First-principles data

compound; case; theory; remark; result
oxygen vacancy with added hydrogen near the interface between HfO₂ and (001) silicon; 6.5 Å deep in a-HfO₂ from interface 1 (top (001) surface of Si); HSE06; "one site in one model; the passivant doesn't stay bonded at the defect; its depth differs with its charge; this method missed its lab check"; isotropic 177Hf hyperfine splitting constant of the atom bearing the most spin density, in the +2 charge state 122.6 MHz
O-vacancy defect near the HfO₂(100) (orthorhombic)/Al₂O₃ (amorphous) interface; distance into orthorhombic HfO₂ from interface 2: 4.6 Å, site with 3 Hf bonds; HSE06; "one site in one model; this method missed its lab check"; isotropic 177Hf hyperfine splitting constant of the atom bearing the most spin density, in the -1 charge state -15.0 MHz
O vacancy with 2 added H atoms near the amorphous HfO₂/amorphous SiO₂ interface; at a depth of 5.5 Å in amorphous HfO₂ from interface 1; HSE06; "one site in one model; this method missed its lab check"; isotropic 177Hf hyperfine splitting constant of the atom bearing the most spin density, in the +1 charge state 59.6 MHz
an O vacancy near the interface of HfO2 on GaN(0001); 3.5 Å into the amorphous HfO2 from interface 2, the N face, (000-1), of GaN against HfO2, at a site bonded to 4 Hf; HSE06; "one site in one model; this method missed its lab check"; isotropic 177Hf hyperfine splitting constant of the atom bearing the most spin density, in the +1 charge state 114.8 MHz